Calculated properties

Formula & Case & Method & Remark & Result \\
\hline
Cl_O in an MIM capacitor (orthorhombic Hf$_{0.5}$Zr$_{0.5}$O$_2$ insulator, TiN(111) electrodes) & mixed Ti/Zr site (3 Ti, 1 Zr), 1.6 Å from the electrode's outermost plane at interface 1, 6.3×10¹³ cm⁻² & GGA-PBEsol & one site in one model; the defect moves or rebonds away from this site; not checked against measurements & defect formation energy, E$_F$ set by the metal electrode, μ from the total energies of the Cl$_2$ and O$_2$ molecules 3.26 eV \\
interstitial H in a stack of amorphous SiO2 between Ru(0001) electrodes with 1.1 more O per nm² & 1.1 Å from the electrode's outer plane at interface 1, 10.5×10¹³ per cm² & HSE06 hybrid DFT & one site in one model; run without spin; only one void was searched; not checked against measurements & formation energy at the Fermi energy of the electrode, using the H$_2$ molecule as the chemical potential reference -0.73 eV \\
C_O in the TiN(001)/a-SiO$_2$/TiN(001) stack with 1.7 excess O per nm² & mixed Si/Ti site (2 Si, 1 Ti), 2.7 Å from the electrode's outermost plane at interface 1, 8.6×10¹³ cm⁻² & r2SCAN meta-GGA & one site in one model; the defect moves or rebonds away from this site; includes another atom's leaving its site; not checked against measurements & formation energy for an electron chemical potential equal to the electrode Fermi level, using graphite and gas-phase O$_2$ molecules as references 6.32 eV \\
O interstitial in an Pt(111)-electroded amorphous ZrO$_2$ stack & 0.9 Å from the outermost electrode layer at interface 2, areal density 9.9×10¹³ cm⁻² & HSE06 hybrid DFT & one site in one model; run without spin; not checked against measurements & formation energy at the Fermi energy of the electrode, using the O$_2$ molecule as the chemical potential reference -1.17 eV \\
interstitial H in a stack of monoclinic HfO2(010) between Mo(110) electrodes & 3.2 Å inside the electrode from interface 1, 9.4×10¹³ per cm² & GGA-PBEsol & one site in one model; not checked against measurements & formation energy at the Fermi energy of the electrode, using the H$_2$ molecule as the chemical potential reference 0.22 eV \\
La_Hf substitution in the TiN(001)/amorphous HfO$_2$/TiN(001) sandwich containing 5.2 extra O per nm² & in a-HfO$_2$, 9.5 Å from the outermost atomic plane of the electrode at interface 2, coordinated by 7 O, 8.6×10¹³ cm⁻² & LAK & one site in one model; includes a wider rearrangement of the stack; not checked against measurements & defect formation energy with E$_F$ fixed at the electrode's Fermi level and bulk dhcp La and hcp Hf as reservoirs 0.87 eV \\
V_O in a monoclinic-HfO$_2$(001) stack between Ti$_3$AlC(001) electrodes & mixed Hf/Ti site (2 Hf, 1 Ti), 2.0 Å from the electrode's outermost plane at interface 1, 7.5×10¹³ cm⁻² & GGA-PBEsol & one site in one model; not checked against measurements & formation energy at the Fermi energy of the electrode, using the O$_2$ molecule as the chemical potential reference 5.26 eV; O scavenging energy with the electrode interior taking up this site's O interstitially (negative = energy gain) 1.10 eV; oxygen scavenging energy of this site, with the O filling an existing C vacancy of the electrode (negative = favorable) -0.40 eV; energy change on moving this site's O atom to the closer interface (negative if energetically favorable) -0.04 eV \\
Al site occupied by La in a stack of amorphous Al$_2$O$_3$ between two W(110) contacts with an extra 6.2 O per nm² & distance 2.9 Å to the electrode's outermost atomic plane, interface 1, bonds to 4 O, 8.8×10¹³ cm⁻² & GGA-PBEsol & one site in one model; includes a wider rearrangement of the stack; not checked against measurements & formation energy at the electrode's Fermi level (against double hcp La and fcc Al) -0.09 eV \\
H_O in the TaN(001)/m-HfO$_2$(001)/TaN(001) stack & mixed Hf/Ta site (2 Hf, 1 Ta), 2.3 Å from the electrode's outermost plane at interface 1, 7.5×10¹³ cm⁻² & GGA-PBEsol & one site in one model; the defect moves or rebonds away from this site; includes a wider rearrangement of the stack; not checked against measurements & defect formation energy, E$_F$ set by the metal electrode, μ from the total energies of the H$_2$ and O$_2$ molecules 5.03 eV \\
Nb on Al's site in a stack of amorphous Al$_2$O$_3$ between Mo(110) electrodes & distance 2.4 Å to the electrode's outermost atomic plane, interface 1, bonds to 4 O, 8.9×10¹³ cm⁻² & LAK & one site in one model; includes another atom's leaving its site; includes a wider rearrangement of the stack; not checked against measurements & formation energy at the electrode's Fermi level (against bcc Nb and fcc Al) 0.83 eV \\
oxygen vacancy in Pt(111)/a-HfO$_2$/Pt(111) stack & in a-HfO$_2$, 5.2 Å from the outermost atomic plane of the electrode at interface 2, coordinated by 4 Hf, 9.9×10¹³ cm⁻² & LAK & one site in one model; a lone defect's would differ; run without spin; not checked against measurements & formation energy at the Fermi energy of the electrode, using the O$_2$ molecule as the chemical potential reference 1.65 eV; O scavenging energy with the electrode interior taking up this site's O interstitially (negative = energy gain) 2.62 eV; energy change on moving this site's O atom to the closer interface (negative if energetically favorable) 0.19 eV \\
O vacancy in a stack of amorphous HfO2 and amorphous SiO2 between TiN(001) electrodes with 1.7 more O per nm² & 11.4 Å from the electrode's outer plane at interface 1 (with the amorphous HfO2) and 0.8 Å from the boundary between the oxides, in the amorphous HfO2, at a site bonded to 2 Hf + 1 Si, 8.6×10¹³ per cm² & HSE06 hybrid DFT & one site in one model; not checked against measurements & formation energy at the Fermi energy of the electrode, using the O$_2$ molecule as the chemical potential reference 5.93 eV; O scavenging energy with the electrode interior taking up this site's O interstitially (negative = energy gain) 7.56 eV; oxygen scavenging energy of this site, with the O filling an existing N vacancy of the electrode (negative = favorable) 1.95 eV; energy change on moving this site's O atom to the closer interface (negative if energetically favorable) 1.42 eV \\